{"formula": "Zn-Ru-Ga compound Zn₂RuGa₃", "sg": "#166", "xc": "LDA", "DOS near EF (about ±0.2 eV) [states/eV per atom]": 0.240}
{"formula": "L12 TaRh₃", "sg": "#221", "case": "ε_[001] = +2.4%, uniaxial", "xc": "HSE06", "DOS near EF (about ±0.2 eV) [states/eV per atom]": 0.342, "average Fermi velocity [10⁵ m/s]": 6.895, "E_strain [meV atom⁻¹]": 8.888, "uniaxial stress (+ tensile, − compressive) [GPa]": 8.358}